First-principles data

According to optB88-vdW//r²SCAN+rVV10, MoCl5 adsorbed on a full inhibitor layer of dichlorodimethylsilane (bound by SiMe2Cl2 + H* → SiC2H6Cl* + HCl; 2.8 per nm²) on amorphous SiO2 with 4.1 OH/nm² (in-plane cell area 1.45 nm²) (remark: not checked against measurements; one patch of a glass that a learned potential made; the slab has a lower form) has a non-dissociative adsorption energy (negative if bound) of -0.69 eV.